1. sapphire (Al2O3), Y-C pair (YAl–CO), charge -1, spin 1/2, about C1 symmetry, nucleus: O with 4 Al at 1.85 to 2.04 Å, 2.66 Å from the atom with the most spin: PBEsol on HSE06 geometries ¹⁷O isotropic hyperfine coupling constant -19.3 MHz, ¹⁷O anisotropic HFCC A_aniso (A∥ = A_iso + 2A_aniso) -6.78 MHz, oxygen-17 quadrupole coupling constant (QCC) 2.61 MHz, spin-up minus spin-down electron count in the atom's Voronoi cell 0.044 electrons
2. 4H-SiC (P6_3mc, no. 186), Si-Mg pair (SiC–MgSi), 4H polytype, charge +3, spin 1/2, on the quasi-cubic site of C and the quasi-cubic site of Si, about Cs symmetry, nucleus: Si with 3 C at 1.83 to 1.91 Å and 1 Mg at 2.37 Å, with the most spin, mean of 2 alike: PBEsol on HSE06 geometries (remark: the isotropic part lacks core polarization) ²⁹Si isotropic hyperfine coupling constant -111 MHz, anisotropic ²⁹Si hyperfine constant b (A∥ = a + 2b) -32.8 MHz
3. amorphous SiO2 with 4.1 F/nm², etch step (*O)SiF3 + Cl(g) → *O• + SiClF3(g) (Cl• breaking the last Si-O back bond, from the Si side; once the site has reacted with 1 HF), at a site where one Si atom starts bonded to F at 1.56, F at 1.56, F at 1.57, O at 1.60 Å, 1.45 nm² cell: transition-state theory on r2SCAN+rVV10 (remark: this method missed its lab check on barriers; one patch of a glass that a learned potential made; one site of one small amorphous model; semilocal DFT tends to lower or remove radicals' barriers; the products lie above the transition state; the surface is metastable, as it has a lower form) base-10 logarithm of the forward rate constant in s⁻¹ at 25 °C, with the adsorbed state as the initial state -5.5, base-10 logarithm of the forward rate constant in s⁻¹ at 250 °C, with the adsorbed state as the initial state 2.0, base-10 logarithm of the forward rate constant in s⁻¹ at 600 °C, with the adsorbed state as the initial state 6.0
4. clean Ru(0001), band of the antisymmetric C-H stretch of CH2 bonded to O and Ru (one mode per cell) at the reacting site after the step OMe* → H2C=O* + H* (earlier: OMe is adsorbed alone), 1.0 nm² cell: DFT (PBEsol) (remark: such values missed their lab check in r2SCAN+rVV10; the product may have lower forms) wave number (harmonic) 2973 cm⁻¹
5. reaction TiI4(g) + 3/2 Si3H8(g) → TiSi2(s) + SiI4(g) + 3 H2(g) + 3/2 SiH4(g): ωB97M(2) with measured sublimation enthalpies and rev-vdW-DF2's formation energy of the solid (remark: the same calculation in ωB97M-V missed its lab check) reaction enthalpy ΔH at T = 298 K -1.00 eV
6. free-standing (0001) film of hexagonal La2O3, space group P-3m1, 6 cation layers thick, indexed on a 3.9 × 3.9 × 6.1 Å cell, 2×2 cell, bare, doped with 1 Sc for La per 53 Å² cell, dopants in the outermost cation layer: r2SCAN+rVV10 (remark: this method missed its lab check; includes a lasting rearrangement of the host) dopant segregation energy referenced to the mid-film site, negative when segregation is favored 0.318 eV per Sc
7. zinc blende GaAs, Fe interstitial (Fe_i), net spin 4 μB at charge +2 and 3 μB at charge +1, in a metastable form at charge +1: DFT (r2SCAN) (remark: such energies were too low in their lab check) Eem^vert (e⁻ capture, initial q = +2) 0.67 eV, vertical photoionisation energy for electron release from charge state +1 0.94 eV, vertical optical ionization energy, hole to the valence band, initial charge state +2 0.29 eV
8. gas-phase formation of SiBr2(OCH3)2 and HBr from SiBr3OCH3 and CH3OH by protonolysis: ωB97X-D3(BJ) r(Si–Br) of the reacting bond in the first reactant 2.19 Å, Si–Br Mayer bond order in the first reactant (reacting bond) 1.21, q_Hirshfeld(Si) in the first reactant 0.34 e, length of the reacting H–O bond in the second reactant 0.96 Å, Mayer bond order (MBO) of the reactive H–O bond in the second reactant 0.98
9. hexagonal GaN, Zn-Be pair (ZnGa–BeGa), net spin 1 μB at charge -1 and 0 μB at charge -2: DD-r2SCAN (remark: the pair isn't bound at some charges) mass-weighted atomic displacement between the relaxed -1 and -2 charge states 2.12 amu^½ Å, ΔR_max between charge states -1 and -2 0.21 Å
10. elementary step HCOOH(ad) → COOH(ad) + H(ad) on acac-modified Mo(321) (ligand density 1.8 nm⁻²), 1.67 nm² cell, acac: acetylacetonate: r2SCAN+rVV10//rev-vdW-DF2 (remark: the same calculation in rev-vdW-DF2 missed its lab check on clean surfaces' barriers; the layer has a lower arrangement that the search missed; the clean surface's cell may differ in width) transition-state destabilisation relative to the clean surface, both energies referenced to the gas (positive = less stable) -0.09 eV
11. bare (0001)-oriented β-Si3N4 surface, C atom (bonded to H and 2 C, and to Si of the surface) of intact adsorbed HfCp(NMe2)3, coverage 0.67 per nm²: HSE06 ΔSCF on r2SCAN+rVV10 geometries (remark: not checked against measurements; the surface is metastable, as it has a lower form; partly dissociated, with a bond stretched by over 18%; at best metastable, as a reacted form is lower) C 1s core-level shift (CLS) referenced to the C atom with H, 2 C and Hf neighbors in an isolated HfCp(NMe2)3 molecule -0.03 eV
12. reaction 7 Ti5Si3(s) + SiH3N(CH3)2(g) → 11/2 Ti5Si4(s) + 9/2 TiH2(s) + 2 TiC(s) + TiN(s): r2SCAN+rVV10//rev-vdW-DF2 (remark: not checked against measurements) electronic energy of reaction -10.08 eV, ΔrG at 200 °C, pi = 1 bar for every gas -8.89 eV, ΔrG at 300 °C, pi = 1 bar for every gas -8.56 eV, ΔrG at 400 °C, pi = 1 bar for every gas -8.21 eV
13. gaseous GeCl3(hfac)⁺, doublet, cation of: trichloro(hexafluoroacetylacetonato)germane: ωB97X-D3(BJ) smallest angle between Ge–Cl and Ge–O bonds at the same Ge atom 71 deg, max. bond angle Cl-Ge-O 164 deg, angle subtended at Ge by two O atoms 67 deg
14. GdScO3 with the perovskite structure, (110) film at +2% biaxial strain, space group Pnma, pseudocubic axes a ≤ b, single domain at 0 K and fixed strain: DFT-LDA (remark: not checked against measurements) lowest principal static dielectric constant 20.6, intermediate principal value of the static permittivity tensor 23.4, largest principal zero-frequency dielectric constant 27.4
15. monoclinic HfO2, Lu-F pair (LuHf–FO), charge +1, spin 1/2, on the O site with 3 Hf at a mean 2.08 Å, about C1 symmetry, nucleus: Lu with 6 O at 2.14 to 2.38 Å and 1 F at 2.22 Å, part of the defect, 2.38 Å from the atom with the most spin: r2SCAN on HSE06 geometries (remark: the isotropic part lacks core polarization) isotropic ¹⁷⁵Lu hyperfine coupling a -11.9 MHz, anisotropic ¹⁷⁵Lu hyperfine constant b (A∥ = a + 2b) 6.95 MHz
16. P21/c monoclinic phase of HfO2 with Ca dopants on 6.25% of cation sites and W co-dopants on 6.25%, stress-free, one quasi-random Hf28Ca2W2O64 cell: hybrid DFT (HSE06) (remark: not checked against measurements) theoretical E_gap (counting any defect levels) 3.9 eV
17. (001) face of silicon (2×1 structure, rest of the surface covered with H), band of the rock of GeH3 bonded to Si (mixed with the motion of the slab's own bonds; 2 modes per cell) at the reacting site after the step Ge2H6(g) → GeH3* + GeH3* (at the two atoms of one dimer (bare Si and bare Sn)), 2.4 nm² cell: DFT (PBEsol) (remark: the product may have lower forms) intensity-weighted band centre (harmonic) 450 cm⁻¹
18. strontium-doped Zn0.67Mg0.33O, rocksalt phase, doping level 16.7% of cation sites, stress-free, one quasi-random Zn24Mg16Sr8O48 cell: HSE06 on r2SCAN+rVV10 geometries (remark: not checked against measurements) VBM relative to wurtzite, aligned at the anions 0.28 eV, CBM relative to wurtzite CBM (aligned at the anions) 0.40 eV
19. an O vacancy with added N near the interface of Al2O3 on As-terminated In0.5Ga0.5As(001), 1.0 Å into the amorphous Al2O3 from interface 1, the upper As-terminated (001) face of In0.5Ga0.5As against Al2O3: DFT (r2SCAN) (remark: one site in one model; shallow levels aren't counted) defect charge q stable over the whole In0.5Ga0.5As bandgap -1 e
20. reaction Al(C2H5)(Cp)* → Al(C2H5)* + (Cp)* on Al/Cu-terminated θ-CuAl2(101): RPBE//rev-vdW-DF2 (remark: this method puts whole depositions too far uphill) reaction energy E_rxn, non-interacting separate adsorbates -0.17 eV
21. Al2O3 on In-terminated InP(001), In dangling bond (backed by two P and one O) (charge 0; spin moment 1 μB; 0.4 Å into the InP from the interface; nearest its centre are In at 0.0 Å, O at 2.2 Å and P at 2.6 Å) in a stack: PBEsol on HSE06 geometries (remark: atoms' shifts narrowly missed their lab check; one small model of the interface) In 3d ΔBE due to the defect (initial state, single atom, r = 0.0 Å from the defect centre) 0.07 eV, O 1s ΔBE due to the defect (initial state, single atom, r = 2.2 Å from the defect centre) -0.04 eV, P 2p ΔBE due to the defect (initial state, single atom, r = 2.6 Å from the defect centre) 0.01 eV, P 2p ΔBE due to the defect (initial state, single atom, r = 2.7 Å from the defect centre) 0.04 eV, Al 2p ΔBE due to the defect (initial state, single atom, r = 3.3 Å from the defect centre) 0.00 eV, O 1s ΔBE due to the defect (initial state, single atom, r = 3.4 Å from the defect centre) 0.14 eV
22. amorphous indium-zinc oxide (5:1 In:Zn), O atom (bonded to 3 In and 1 Zn; 2.27 Å from the defect) at interstitial H (charge -1; as H on metal; nearest metals In at 1.8 Å, Zn at 1.9 Å, In at 2.8 Å, Zn at 2.9 Å and In at 2.9 Å): DFT (r2SCAN) (remark: not checked against measurements; a learned potential made the glass; usually not the lowest form at this charge; without the cell's charged background, about 0.2 eV higher per unit of positive charge; with the core hole its sign may differ) initial-state O 1s core-level binding energy shift relative to the O average in the defect-free film -0.33 eV, initial-state O 1s core-level shift (CLS) from the same atom's binding energy in the pristine structure -0.22 eV
23. Ga dangling bond (backed by three N) after S addition, near the interface of SiO2 on the polar faces of GaN, 0.7 Å into the GaN from interface 1, the Ga face, (0001), of GaN against SiO2: HISS (remark: one site in one model; the site was built around H, so may be tight; a lower structure may be missing; the passivant doesn't stay bonded at the defect; the defect moves or rebonds away from this site; its rebonding leaves an atom further out short of a bond; its depth differs with its charge; not checked against measurements) E_bind(S) (relative to the isolated atom, εF at the VBM of GaN, positive if exothermic) 3.40 eV
24. AlH3(N(CH3)3) on CoAl(110) (Al/Co termination) pre-covered by 3.3 PF3 per nm², 0.91 nm² cell: RPBE//rev-vdW-DF2 (remark: the same calculation in rev-vdW-DF2 missed its lab check on clean surfaces) energy of adsorption (negative = exothermic) -1.99 eV